PBEsol (partly with r²SCAN force constants) + T-matrix and Boltzmann transport gives O-site P (P_O) in m-HfO2 (3-fold O site, q = +1, relaxed to an off-site P_i–V_O-like geometry, no phonon–carrier scattering, defect density 1e20 cm⁻³) (remark: the same calculation in r2SCAN missed its lab check on dopants that give free carriers; the defect's scattering is probably a little low; the host's anharmonic force constants fit less well than usual) an average inverse phonon lifetime due to defects at 1.5 THz of 11 ns⁻¹, an average inverse phonon lifetime due to defects at 2 THz of 46 ns⁻¹, an average inverse phonon lifetime due to defects at 3 THz of 76 ns⁻¹, an average inverse phonon lifetime due to defects at 4 THz of 85 ns⁻¹, an average inverse phonon lifetime due to defects at 6 THz of 130 ns⁻¹ and an average inverse phonon lifetime due to defects at 8 THz of 120 ns⁻¹. r²SCAN + T-matrix and Boltzmann transport predicts that Ge-site W (W_Ge) in rutile GeO2 (P4_2/mnm, #136) (q = +1, S = 1/2, n_def = 1 × 10²⁰ cm⁻³, no scattering by free electrons or holes) (remark: this method missed its lab check on dopants that give free carriers; the defect's scattering is probably a little low; leaves out scattering by the defect's spin or reorientation) has an average inverse phonon lifetime due to defects at 1.5 THz of 0.63 ns⁻¹, an average inverse phonon lifetime due to defects at 2 THz of 2.4 ns⁻¹, an average inverse phonon lifetime due to defects at 3 THz of 35 ns⁻¹, an average inverse phonon lifetime due to defects at 4 THz of 150 ns⁻¹, an average inverse phonon lifetime due to defects at 6 THz of 56 ns⁻¹ and an average inverse phonon lifetime due to defects at 8 THz of 42 ns⁻¹. HSE06 (partly with r²SCAN force constants) + T-matrix and Boltzmann transport predicts that Ge-site Co (Co_Ge) in zinc-blende GeSi (ordered structure, neutral charge state with 1 unpaired electron, defect concentration 1×10²⁰ cm⁻³) (remark: the same calculation in r2SCAN missed its lab check; leaves out scattering by the defect's spin or reorientation; rough, as its electronic state depends on the k-points; the real, disordered material conducts heat much less well) has an average inverse phonon lifetime due to defects at 0.5 THz of 0.29 ns⁻¹, an average inverse phonon lifetime due to defects at 1 THz of 8.1 ns⁻¹, an average inverse phonon lifetime due to defects at 1.5 THz of 170 ns⁻¹, an average inverse phonon lifetime due to defects at 2 THz of 180 ns⁻¹, an average inverse phonon lifetime due to defects at 3 THz of 68 ns⁻¹ and an average inverse phonon lifetime due to defects at 4 THz of 66 ns⁻¹. r²SCAN + T-matrix and Boltzmann transport gives Cr on Ga's site in zinc-blende GaP (F-43m) (charge -1, 4 unpaired electrons, no free-carrier scattering, 1e20 defects/cm³) (remark: this method missed its lab check on dopants that give free carriers; the defect's scattering is probably a little low; leaves out scattering by the defect's spin or reorientation; rough, as its electronic state depends on the k-points) an average inverse phonon lifetime due to defects at 0.5 THz of 1.0 ns⁻¹, an average inverse phonon lifetime due to defects at 1 THz of 76 ns⁻¹, an average inverse phonon lifetime due to defects at 1.5 THz of 210 ns⁻¹, an average inverse phonon lifetime due to defects at 2 THz of 140 ns⁻¹ and an average inverse phonon lifetime due to defects at 3 THz of 65 ns⁻¹. r²SCAN + T-matrix and Boltzmann transport gives Ga-site Cd (Cd_Ga) in beta-Ga2O3 (octahedrally coordinated Ga site, q = -1, defect density 1e20 cm⁻³, without phonon-carrier scattering) (remark: this method missed its lab check on dopants that give free carriers; the defect's scattering is probably a little low; the longest shear waves are probably too slow) an average inverse phonon lifetime due to defects at 1 THz of 0.27 ns⁻¹. r²SCAN + T-matrix and Boltzmann transport gives Na on Al's site in AlSb (F-43m) (charge -2, no free-carrier scattering, 1e20 defects/cm³) (remark: this method missed its lab check on dopants that give free carriers; the defect's scattering is probably a little low) an average inverse phonon lifetime due to defects at 0.5 THz of 0.32 ns⁻¹, an average inverse phonon lifetime due to defects at 1 THz of 38 ns⁻¹, an average inverse phonon lifetime due to defects at 1.5 THz of 80 ns⁻¹, an average inverse phonon lifetime due to defects at 2 THz of 90 ns⁻¹ and an average inverse phonon lifetime due to defects at 3 THz of 68 ns⁻¹. r²SCAN + T-matrix and Boltzmann transport gives Al-site Cr (Cr_Al) in Al1 N1 (defect charge -1, spin moment 4 μ_B, concentration 1·10²⁰ cm⁻³, neglecting scattering by free electrons and holes) (remark: this method missed its lab check on dopants that give free carriers; the defect's scattering is probably a little low; leaves out scattering by the defect's spin or reorientation) an average inverse phonon lifetime due to defects at 2 THz of 2.4 ns⁻¹, an average inverse phonon lifetime due to defects at 3 THz of 120 ns⁻¹, an average inverse phonon lifetime due to defects at 4 THz of 110 ns⁻¹, an average inverse phonon lifetime due to defects at 6 THz of 98 ns⁻¹, an average inverse phonon lifetime due to defects at 8 THz of 92 ns⁻¹ and an average inverse phonon lifetime due to defects at 12 THz of 110 ns⁻¹. HSE06 (partly with r²SCAN force constants) + T-matrix and Boltzmann transport gives In-site Co (Co_In) in Ga1 In1 O4 Zn1 (R3m, #160) (ordered approximant, q = +1 defect with 1 unpaired e⁻, 1E20 defects/cc, free-carrier scattering not included) (remark: the same calculation in r2SCAN missed its lab check on dopants that give free carriers; the defect's scattering is probably a little low; leaves out scattering by the defect's spin or reorientation; the change in the bonds probably reaches beyond the atoms calculated; the real, disordered material conducts heat much less well) an average inverse phonon lifetime due to defects at 0.5 THz of 0.016 ns⁻¹, an average inverse phonon lifetime due to defects at 1 THz of 0.26 ns⁻¹, an average inverse phonon lifetime due to defects at 1.5 THz of 1.4 ns⁻¹, an average inverse phonon lifetime due to defects at 2 THz of 3.7 ns⁻¹, an average inverse phonon lifetime due to defects at 3 THz of 48 ns⁻¹ and an average inverse phonon lifetime due to defects at 4 THz of 73 ns⁻¹. r²SCAN + T-matrix and Boltzmann transport gives Sb-site S (S_Sb) in Ga1 Sb1 (net charge +1 per defect, number density 1 x 10^20/cm^3, scattering by free charge carriers excluded) (remark: this method missed its lab check on dopants that give free carriers; the defect's scattering is probably a little low) an average inverse phonon lifetime due to defects at 0.5 THz of 0.038 ns⁻¹, an average inverse phonon lifetime due to defects at 1 THz of 0.67 ns⁻¹, an average inverse phonon lifetime due to defects at 1.5 THz of 9.6 ns⁻¹, an average inverse phonon lifetime due to defects at 2 THz of 46 ns⁻¹ and an average inverse phonon lifetime due to defects at 3 THz of 17 ns⁻¹. HSE06 (partly with r²SCAN force constants) + T-matrix and Boltzmann transport predicts that C-site Sn (Sn_C) in 3C-SiC (defect charge +3, spin moment 3 μ_B, concentration 1·10²⁰ cm⁻³, neglecting scattering by free electrons and holes) (remark: the same calculation in r2SCAN missed its lab check on dopants that give free carriers; the defect's scattering is probably a little low; leaves out scattering by the defect's spin or reorientation; from a small supercell, whose images affect the defect strongly) has an average inverse phonon lifetime due to defects at 2 THz of 3.3 ns⁻¹, an average inverse phonon lifetime due to defects at 3 THz of 730 ns⁻¹, an average inverse phonon lifetime due to defects at 4 THz of 57 ns⁻¹, an average inverse phonon lifetime due to defects at 6 THz of 49 ns⁻¹, an average inverse phonon lifetime due to defects at 8 THz of 160 ns⁻¹ and an average inverse phonon lifetime due to defects at 12 THz of 150 ns⁻¹. HSE06 (partly with r²SCAN force constants) + T-matrix and Boltzmann transport gives Hf on Ga's site in zinc-blende GaAs (F-43m) (neutral, 1 unpaired electron, 1e20 defects/cm³) (remark: the same calculation in r2SCAN missed its lab check; leaves out scattering by the defect's spin or reorientation; from a small supercell, whose images affect the defect strongly; the force constants are rough) an average inverse phonon lifetime due to defects at 0.5 THz of 0.15 ns⁻¹, an average inverse phonon lifetime due to defects at 1 THz of 3.1 ns⁻¹, an average inverse phonon lifetime due to defects at 1.5 THz of 80 ns⁻¹, an average inverse phonon lifetime due to defects at 2 THz of 94 ns⁻¹, an average inverse phonon lifetime due to defects at 3 THz of 53 ns⁻¹ and an average inverse phonon lifetime due to defects at 4 THz of 7.4 ns⁻¹. HSE06 (partly with r²SCAN force constants) + T-matrix and Boltzmann transport gives the Mo interstitial (Mo_i) in cubic BAs (F-43m, #216) (charge q = 0, n_def = 1×10²⁰ cm⁻³) (remark: the same calculation in r2SCAN missed its lab check; from a small supercell, whose images affect the defect strongly) an average inverse phonon lifetime due to defects at 1.5 THz of 2.3 ns⁻¹, an average inverse phonon lifetime due to defects at 2 THz of 11 ns⁻¹, an average inverse phonon lifetime due to defects at 3 THz of 330 ns⁻¹, an average inverse phonon lifetime due to defects at 4 THz of 170 ns⁻¹, an average inverse phonon lifetime due to defects at 6 THz of 140 ns⁻¹ and an average inverse phonon lifetime due to defects at 8 THz of 130 ns⁻¹.